DFT results

1. ferrous oxide (FeO) (I4/mmm), on the lattice of FeN: r²SCAN+SOC magnetic moment per atom 0.00 μB/atom